Compound & Space group & Functional & Plasma frequency ω$_{p}$ [eV] & Root mean square (RMS) electron velocity on the Fermi surface [×10⁵ m/s] & ρ$_{0}$ × λ [×10⁻¹⁶ Ω m²] & Minimum unscreened plasma frequency [eV] & Maximum plasma energy ħω_p [eV] & Resistivity × MFP along the best axis [×10⁻¹⁶ Ω m²] \\
\hline
SrPd5Ge3 & Cmcm & r2SCAN & 3.29 & 4.41 & 21.5 & 2.80 & 3.80 & 17.5 \\